1. CoNi3Cu2 [P4mm], (110) surface, 5.2 Å film: DFT-r2SCAN γ_surf 2.23 J/m2